First-principles data

| Compound | Symmetry | Method | Remark | Relative energy vs. the P2 polymorph [meV/atom] |
|---|---|---|---|---|
| titanium vanadium oxide (TiVO4) | I-4m2, tetragonal | RPBE | doubtful: it includes the strain energy of another functional's geometry | 101.1 |
| L10 NiPt | - | LDA (VWN) | doubtful: it includes the strain energy of another functional's geometry | -38.73 |
| ordered Sn0.5Ge0.5 | P63mc, hexagonal | SevenNet-l3i5 (machine-learned potential) | - | -139.6 |